r2SCAN+rVV10 run on CaGa3 [Cmcm] finished: theoretical electronic band gap = 0.0 eV